At the r²SCAN+rVV10//rev-vdW-DF2 level, Pt-adsorbed PtSi(011) (Si termination, axis order b < a < c) (1.58 nm² cell) (remark: not checked against measurements; lies above a mixture of thinner and denser layers in rev-vdW-DF2) shows a mean energy of formation per adsorbate from Pt(s) at 2.5 per nm² of 0.23 eV. At the optB88-vdW//rev-vdW-DF2 level, F adatom overlayer on Al/Co-terminated CoAl(110) (0.91 nm² cell) (remark: not checked against measurements; the surface itself rearranges; the program warned about an electronic state) shows an integral formation energy per adsorbate at 11.0 nm⁻², referred to gaseous F2 of -3.74 eV and an integral formation energy per adsorbate at 13.2 nm⁻², referred to gaseous F2 of -3.72 eV. According to r²SCAN+rVV10//rev-vdW-DF2, an adlayer of N(CH3)2 on Al-terminated γ-TiAl(110) (1.37 nm² cell) (remark: not checked against measurements; the surface itself rearranges; at best metastable in rev-vdW-DF2; may be far too high, as forms that rebuild the surface were set aside; the slab's lower magnetic state isn't used) has an average formation energy per adsorbate at a coverage of 7.3 nm⁻², relative to gas-phase CH4, NH3 and H2 of 2.30 eV. According to r²SCAN+rVV10//rev-vdW-DF2, SiF/NiSi(111), Ni/Si-terminated surface (1.16 nm² cell) (remark: not checked against measurements) has an average formation energy per adsorbate at a coverage of 0.9 nm⁻², relative to gas-phase HF, SiH4 and H2 of -2.28 eV, an average formation energy per adsorbate at a coverage of 3.5 nm⁻², relative to gas-phase HF, SiH4 and H2 of -1.94 eV, an average formation energy per adsorbate at a coverage of 6.9 nm⁻², relative to gas-phase HF, SiH4 and H2 of -1.60 eV, an average formation energy per adsorbate at a coverage of 8.6 nm⁻², relative to gas-phase HF, SiH4 and H2 of -1.56 eV, an average formation energy per adsorbate at a coverage of 10.4 nm⁻², relative to gas-phase HF, SiH4 and H2 of -1.52 eV and an average formation energy per adsorbate at a coverage of 13.0 nm⁻², relative to gas-phase HF, SiH4 and H2 of -1.24 eV. At the rev-vdW-DF2 level, Cl adatom overlayer on Al/Ni-terminated NiAl(110) (0.94 nm² cell) (remark: not checked against measurements) shows an integral formation energy per adsorbate at 1.1 nm⁻², referred to gaseous Cl2 of -1.91 eV, an integral formation energy per adsorbate at 6.4 nm⁻², referred to gaseous Cl2 of -2.00 eV, an integral formation energy per adsorbate at 8.5 nm⁻², referred to gaseous Cl2 of -2.02 eV, an integral formation energy per adsorbate at 9.6 nm⁻², referred to gaseous Cl2 of -1.91 eV, an integral formation energy per adsorbate at 10.7 nm⁻², referred to gaseous Cl2 of -1.75 eV and an integral formation energy per adsorbate at 12.8 nm⁻², referred to gaseous Cl2 of -1.38 eV. According to r²SCAN+rVV10//rev-vdW-DF2, an adlayer of CH3O on the Si-terminated (10-12) surface of NbSi2 (1.53 nm² cell) (remark: not checked against measurements) has an average formation energy per adsorbate at a coverage of 0.7 nm⁻², relative to gas-phase CH4, H2O and H2 of -0.29 eV, an average formation energy per adsorbate at a coverage of 2.6 nm⁻², relative to gas-phase CH4, H2O and H2 of -0.20 eV and an average formation energy per adsorbate at a coverage of 3.9 nm⁻², relative to gas-phase CH4, H2O and H2 of -0.13 eV. According to r²SCAN+rVV10//rev-vdW-DF2, atomic Al on the Al/Sc-terminated Al3Sc(111) surface (1.16 nm² cell) (remark: not checked against measurements; lies above a mixture of thinner and denser layers in rev-vdW-DF2) has a mean energy of formation per adsorbate from Al(s) at 3.4 per nm² of 0.22 eV, a mean energy of formation per adsorbate from Al(s) at 5.2 per nm² of 0.13 eV, a mean energy of formation per adsorbate from Al(s) at 6.9 per nm² of 0.07 eV, a mean energy of formation per adsorbate from Al(s) at 8.6 per nm² of 0.01 eV, a mean energy of formation per adsorbate from Al(s) at 10.3 per nm² of 0.01 eV and a mean energy of formation per adsorbate from Al(s) at 12.1 per nm² of 0.00 eV. According to RPBE//rev-vdW-DF2, a layer of adsorbed NH on silicon-terminated TiSi2 (111) with the C54 structure (Strukturbericht) (1.36 nm² cell) (remark: not checked against measurements; the surface itself rearranges; a forced packing, past saturation) has an integral formation energy per adsorbate at 16.9 nm⁻², NH3(g)/H2(g) references of 0.29 eV. According to rev-vdW-DF2, adsorbed layer of Cl atoms on Mo(111) (1.2 nm² cell) has an integral formation energy per adsorbate at 0.8 nm⁻², referred to gaseous Cl2 of -2.99 eV, an integral formation energy per adsorbate at 3.3 nm⁻², referred to gaseous Cl2 of -3.07 eV, an integral formation energy per adsorbate at 5.8 nm⁻², referred to gaseous Cl2 of -3.10 eV, an integral formation energy per adsorbate at 6.7 nm⁻², referred to gaseous Cl2 of -3.04 eV, an integral formation energy per adsorbate at 7.5 nm⁻², referred to gaseous Cl2 of -2.93 eV and an integral formation energy per adsorbate at 9.2 nm⁻², referred to gaseous Cl2 of -2.66 eV. According to optB88-vdW//rev-vdW-DF2, CH on Ni(111) (0.85 nm² cell) (remark: not checked against measurements) has an integral formation energy per adsorbate at 1.2 nm⁻², CH4(g)/H2(g) references of 1.03 eV, an integral formation energy per adsorbate at 4.7 nm⁻², CH4(g)/H2(g) references of 1.02 eV, an integral formation energy per adsorbate at 7.1 nm⁻², CH4(g)/H2(g) references of 1.09 eV, an integral formation energy per adsorbate at 9.4 nm⁻², CH4(g)/H2(g) references of 1.16 eV, an integral formation energy per adsorbate at 10.6 nm⁻², CH4(g)/H2(g) references of 1.27 eV and an integral formation energy per adsorbate at 11.8 nm⁻², CH4(g)/H2(g) references of 1.36 eV. According to optB88-vdW//rev-vdW-DF2, N(CH3)2/IrAl(110), Al/Ir-terminated surface (1.02 nm² cell) (remark: not checked against measurements) has an average formation energy per adsorbate at a coverage of 1.0 nm⁻², relative to gas-phase CH4, NH3 and H2 of 1.31 eV, an average formation energy per adsorbate at a coverage of 2.0 nm⁻², relative to gas-phase CH4, NH3 and H2 of 1.26 eV, an average formation energy per adsorbate at a coverage of 2.9 nm⁻², relative to gas-phase CH4, NH3 and H2 of 1.27 eV, an average formation energy per adsorbate at a coverage of 3.9 nm⁻², relative to gas-phase CH4, NH3 and H2 of 1.24 eV, an average formation energy per adsorbate at a coverage of 4.9 nm⁻², relative to gas-phase CH4, NH3 and H2 of 1.64 eV and an average formation energy per adsorbate at a coverage of 5.9 nm⁻², relative to gas-phase CH4, NH3 and H2 of 1.94 eV. At the RPBE//rev-vdW-DF2 level, an adlayer of atomic O on N-terminated ε-TaN(10-11) (1.12 nm² cell) (remark: not checked against measurements) shows an integral formation energy per adsorbate at 0.9 nm⁻², referred to gaseous O2 of -4.27 eV, an integral formation energy per adsorbate at 3.6 nm⁻², referred to gaseous O2 of -4.20 eV and an integral formation energy per adsorbate at 5.4 nm⁻², referred to gaseous O2 of -3.78 eV. According to r²SCAN+rVV10//rev-vdW-DF2, surface-bound SiF on the Si-terminated (112) plane of tetragonal-phase WSi2 (1.24 nm² cell) (remark: not checked against measurements) has an average formation energy per adsorbate at a coverage of 0.8 nm⁻², relative to gas-phase HF, SiH4 and H2 of -1.35 eV, an average formation energy per adsorbate at a coverage of 9.6 nm⁻², relative to gas-phase HF, SiH4 and H2 of -1.43 eV and an average formation energy per adsorbate at a coverage of 10.5 nm⁻², relative to gas-phase HF, SiH4 and H2 of -1.33 eV. According to r²SCAN+rVV10//rev-vdW-DF2, Br-covered Al3Ti(110) surface with Al termination (atomic Br adlayer) (1.4 nm² cell) (remark: not checked against measurements; the surface itself rearranges; may be far too high, as forms that rebuild the surface were set aside) has an integral formation energy per adsorbate at 8.6 nm⁻², referred to gaseous Br2 of -1.92 eV and an integral formation energy per adsorbate at 10.0 nm⁻², referred to gaseous Br2 of -1.74 eV. According to r²SCAN+rVV10//rev-vdW-DF2, the CN overlayer on tetragonal MoSi2(110) (mixed Mo/Si termination) (1.25 nm² cell) (remark: not checked against measurements; the surface itself rearranges) has an average formation energy per adsorbate at a coverage of 11.2 nm⁻², relative to gas-phase CH4, NH3 and H2 of 3.43 eV, an average formation energy per adsorbate at a coverage of 12.0 nm⁻², relative to gas-phase CH4, NH3 and H2 of 3.56 eV and an average formation energy per adsorbate at a coverage of 12.8 nm⁻², relative to gas-phase CH4, NH3 and H2 of 3.65 eV. According to r²SCAN+rVV10//rev-vdW-DF2, O-covered Al3Ta(110) surface with Al termination (atomic O adlayer) (1.4 nm² cell) (remark: not checked against measurements; the surface itself rearranges; at best metastable in rev-vdW-DF2; lies above a mixture of thinner and denser layers in rev-vdW-DF2; may be far too high, as forms that rebuild the surface were set aside) has an integral formation energy per adsorbate at 18.6 nm⁻², referred to gaseous O2 of -4.33 eV and an integral formation energy per adsorbate at 19.4 nm⁻², referred to gaseous O2 of -4.34 eV. According to rev-vdW-DF2, an adlayer of MoCp on Si-terminated Mo3Si(110) (2.03 nm² cell) (remark: not checked against measurements) has an average formation energy per adsorbate at a coverage of 0.5 nm⁻², relative to bulk Mo and gas-phase CH4 and H2 of 4.23 eV, an average formation energy per adsorbate at a coverage of 1.0 nm⁻², relative to bulk Mo and gas-phase CH4 and H2 of 4.27 eV, an average formation energy per adsorbate at a coverage of 1.5 nm⁻², relative to bulk Mo and gas-phase CH4 and H2 of 4.31 eV, an average formation energy per adsorbate at a coverage of 2.0 nm⁻², relative to bulk Mo and gas-phase CH4 and H2 of 4.30 eV, an average formation energy per adsorbate at a coverage of 3.0 nm⁻², relative to bulk Mo and gas-phase CH4 and H2 of 4.63 eV and an average formation energy per adsorbate at a coverage of 3.4 nm⁻², relative to bulk Mo and gas-phase CH4 and H2 of 4.79 eV. According to optB88-vdW//rev-vdW-DF2, Si* on Si-terminated TaSi2(10-12) (1.53 nm² cell) (remark: not checked against measurements) has an integral formation energy per adsorbate at 0.7 nm⁻², SiH4(g)/H2(g) references of -0.26 eV, an integral formation energy per adsorbate at 3.9 nm⁻², SiH4(g)/H2(g) references of -0.27 eV, an integral formation energy per adsorbate at 5.9 nm⁻², SiH4(g)/H2(g) references of -0.21 eV, an integral formation energy per adsorbate at 7.9 nm⁻², SiH4(g)/H2(g) references of -0.15 eV and an integral formation energy per adsorbate at 13.8 nm⁻², SiH4(g)/H2(g) references of 0.00 eV. According to RPBE//rev-vdW-DF2, the SiH adlayer on the Si-terminated HfSi(210) surface (b < c < a) (1.07 nm² cell) (remark: not checked against measurements; lies above a mixture of thinner and denser layers in rev-vdW-DF2) has an integral formation energy per adsorbate at 5.6 nm⁻², SiH4(g)/H2(g) references of -0.08 eV. According to rev-vdW-DF2, an adlayer of SiCl on Ni-terminated δ-Ni2Si(100) (axes b < a < c) (1.05 nm² cell) (remark: not checked against measurements; at best metastable in rev-vdW-DF2) has an average formation energy per adsorbate at a coverage of 11.5 nm⁻², relative to gas-phase SiH4, HCl and H2 of -1.27 eV. According to RPBE//rev-vdW-DF2, HCOO on Ru(10-15) (1.35 nm² cell) has an average formation energy per adsorbate at a coverage of 0.7 nm⁻², relative to gas-phase H2O, CH4 and H2 of 0.80 eV, an average formation energy per adsorbate at a coverage of 3.0 nm⁻², relative to gas-phase H2O, CH4 and H2 of 0.94 eV, an average formation energy per adsorbate at a coverage of 4.4 nm⁻², relative to gas-phase H2O, CH4 and H2 of 1.18 eV, an average formation energy per adsorbate at a coverage of 5.9 nm⁻², relative to gas-phase H2O, CH4 and H2 of 1.35 eV, an average formation energy per adsorbate at a coverage of 6.6 nm⁻², relative to gas-phase H2O, CH4 and H2 of 1.59 eV and an average formation energy per adsorbate at a coverage of 7.4 nm⁻², relative to gas-phase H2O, CH4 and H2 of 1.78 eV. At the rev-vdW-DF2 level, an adlayer of Cp on Al-terminated θ-CuAl2(001) (1.83 nm² cell) (remark: not checked against measurements; lies above a mixture of thinner and denser layers in rev-vdW-DF2) shows an integral formation energy per adsorbate at 3.3 nm⁻², CH4(g)/H2(g) references of 5.27 eV. At the rev-vdW-DF2 level, an adlayer of iPr-amd on Co(0001) (1.33 nm² cell, iPr-amd: N,N'-diisopropylacetamidinate) (remark: not checked against measurements) shows an average formation energy per adsorbate at a coverage of 0.8 nm⁻², relative to gas-phase CH4, NH3 and H2 of 5.38 eV, an average formation energy per adsorbate at a coverage of 1.5 nm⁻², relative to gas-phase CH4, NH3 and H2 of 5.49 eV and an average formation energy per adsorbate at a coverage of 2.3 nm⁻², relative to gas-phase CH4, NH3 and H2 of 6.31 eV. At the rev-vdW-DF2 level, an adlayer of HCOO on Ir(211) (1.09 nm² cell) (remark: lies above a mixture of thinner and denser layers in rev-vdW-DF2) shows an average formation energy per adsorbate at a coverage of 6.4 nm⁻², relative to gas-phase H2O, CH4 and H2 of 1.03 eV. According to RPBE//rev-vdW-DF2, I-covered CoSi2(111) surface with Si termination (atomic I adlayer) (1.12 nm² cell) (remark: not checked against measurements) has an integral formation energy per adsorbate at 0.9 nm⁻², referred to gaseous I2 of -0.97 eV, an integral formation energy per adsorbate at 1.8 nm⁻², referred to gaseous I2 of -0.96 eV, an integral formation energy per adsorbate at 2.7 nm⁻², referred to gaseous I2 of -0.95 eV, an integral formation energy per adsorbate at 3.6 nm⁻², referred to gaseous I2 of -0.91 eV, an integral formation energy per adsorbate at 4.5 nm⁻², referred to gaseous I2 of -0.85 eV and an integral formation energy per adsorbate at 5.4 nm⁻², referred to gaseous I2 of -0.76 eV. According to r²SCAN+rVV10//rev-vdW-DF2, an overlayer of O atoms on TiSi(210) (Si termination, b < c < a) (0.97 nm² cell) (remark: not checked against measurements; the surface itself rearranges; may be too high, as it was run without spin; may be far too high, as forms that rebuild the surface were set aside; the thin slab's top layer has slid) has an integral formation energy per adsorbate at 21.5 nm⁻², referred to gaseous O2 of -3.83 eV. According to r²SCAN+rVV10//rev-vdW-DF2, N-adsorbed IrSi(011) (Si termination, axis order b < a < c) (1.57 nm² cell) (remark: not checked against measurements; the surface itself rearranges; the thin slab's top layer has slid) has an integral formation energy per adsorbate at 10.8 nm⁻², referred to gaseous N2 of 0.57 eV. According to r²SCAN+rVV10//rev-vdW-DF2, an adlayer of N(CH3)2 on Si-terminated ZrSi2(021) (axes c < a < b) (0.92 nm² cell) (remark: not checked against measurements; the surface itself rearranges; a forced packing, past saturation; may be far too high, as forms that rebuild the surface were set aside) has an average formation energy per adsorbate at a coverage of 7.6 nm⁻², relative to gas-phase CH4, NH3 and H2 of 2.59 eV. At the RPBE//rev-vdW-DF2 level, CHC on Cu(111) (0.9 nm² cell) shows an integral formation energy per adsorbate at 13.3 nm⁻², CH4(g)/H2(g) references of 5.74 eV. According to RPBE//rev-vdW-DF2, cyclopentadienyl adsorbates on the Al/Rh-terminated RhAl(110) surface (1.77 nm² cell) (remark: not checked against measurements) has an integral formation energy per adsorbate at 0.6 nm⁻², CH4(g)/H2(g) references of 6.60 eV, an integral formation energy per adsorbate at 1.1 nm⁻², CH4(g)/H2(g) references of 6.62 eV, an integral formation energy per adsorbate at 1.7 nm⁻², CH4(g)/H2(g) references of 6.68 eV, an integral formation energy per adsorbate at 2.3 nm⁻², CH4(g)/H2(g) references of 6.74 eV, an integral formation energy per adsorbate at 2.8 nm⁻², CH4(g)/H2(g) references of 6.96 eV and an integral formation energy per adsorbate at 3.4 nm⁻², CH4(g)/H2(g) references of 7.08 eV. According to RPBE//rev-vdW-DF2, an adlayer of NH on the Si-terminated (110) surface of Mo5Si3 (1.01 nm² cell) (remark: not checked against measurements; the surface itself rearranges; at best metastable in rev-vdW-DF2) has an integral formation energy per adsorbate at 19.9 nm⁻², NH3(g)/H2(g) references of 0.71 eV. At the r²SCAN+rVV10//rev-vdW-DF2 level, an adlayer of EtCp on Rh(111) (1.57 nm² cell) (remark: not checked against measurements; the slab's lower magnetic state isn't used) shows an integral formation energy per adsorbate at 0.6 nm⁻², CH4(g)/H2(g) references of 5.05 eV, an integral formation energy per adsorbate at 1.3 nm⁻², CH4(g)/H2(g) references of 5.13 eV, an integral formation energy per adsorbate at 1.9 nm⁻², CH4(g)/H2(g) references of 5.19 eV, an integral formation energy per adsorbate at 2.5 nm⁻², CH4(g)/H2(g) references of 5.30 eV and an integral formation energy per adsorbate at 3.2 nm⁻², CH4(g)/H2(g) references of 5.97 eV.